Crystal & Case & Functional & Remark & Result \\
\hline
the reaction Mo(N(CH3)2)(NH2)* → Mo(HN(CH3)2)(NH)* on Mo/N-terminated β-Mo2N(001) & - & rev-vdW-DF2 & this method missed its lab check & activation energy from the adsorbed reactant 2.04 eV \\
reaction Al(N(CH3)2)(Cp)* → Al(Cp)* + N(CH3)2* on Al-terminated Al3Ta(110) & - & optB88-vdW//rev-vdW-DF2 & the same calculation in rev-vdW-DF2 missed its lab check & activation energy from the adsorbed reactant 1.12 eV \\
RuO$_2$(ads) → RuO(ads) + O(ads) on the Ru(0001) surface & - & r²SCAN+rVV10//rev-vdW-DF2 & the same calculation in rev-vdW-DF2 missed its lab check & activation energy from the adsorbed reactant 0.19 eV; E$_a$,app (from the gas-phase reactant) -5.32 eV \\
H–I bond scission in adsorbed HI to give adatoms on oxygen-precovered Mo(110) (10.7 O atoms/nm²) & 1.12 nm² cell & rev-vdW-DF2 & this method missed its lab check on clean surfaces' barriers; the layer has a lower arrangement that the search missed; the saddle is mainly another motion than the bond's breaking & activation energy from the adsorbed reactant 0.30 eV \\
bond scission in adsorbed AlH(N(CH$_3$)$_2$) giving the adsorbates Al(N(CH$_3$)$_2$) and H on NiAl(110) with mixed Al/Ni termination & - & rev-vdW-DF2 & this method missed its lab check & activation energy from the adsorbed reactant 0.31 eV \\
surface reaction SiF$_3$N(CH$_3$)$_2$* → SiF$_2$N(CH$_3$)$_2$* + F* on the Ni-terminated δ-Ni$_2$Si(100) surface (axes b < a < c) & - & optB88-vdW//rev-vdW-DF2 & the same calculation in rev-vdW-DF2 missed its lab check & activation energy from the adsorbed reactant 1.03 eV; E$_a$,app (from the gas-phase reactant) -0.15 eV \\
breakdown of Al(CH$_3$)$_3$Cl already adsorbed on copper (111) into Al(CH$_3$)$_2$Cl* and CH$_3$* & - & optB88-vdW//rev-vdW-DF2 & the same calculation in rev-vdW-DF2 missed its lab check & activation energy from the adsorbed reactant 0.34 eV \\
decomposition of adsorbed MoCl$_2$ to adsorbed MoCl and adsorbed Cl on the silicon-terminated (10-11) face of hexagonal MoSi$_2$ & - & RPBE//rev-vdW-DF2 & a bond is so stretched that an adsorbate may be little more than its pieces; the barrier may be too low, as DFT didn't follow the whole path; the barrier may be far too high, as the path may not begin at the reactant's lowest pose; the path may not begin at the reactant's pose & activation energy from the adsorbed reactant 0.53 eV \\